Crystal & Symmetry & System & Functional & Result \\
\hline
Pd$_2$CuSn & P-6m2 & - & DFT (PBEsol) & formation enthalpy -0.14 eV atom⁻¹ \\
2H-NbS2 & P63/mmc & at 8 GPa & PBE+D3(BJ) & cell volume per atom 16.8 Å^3/atom \\
Cd$_3$SSe$_2$ & P-3m1 & - & r2SCAN meta-GGA & formation enthalpy -0.66 eV atom⁻¹ \\
ordered Cd$_{0.75}$Zn$_{0.25}$Se & Pm & - & PET-OMAD-S (machine-learned potential) & formation enthalpy -0.58 eV atom⁻¹ \\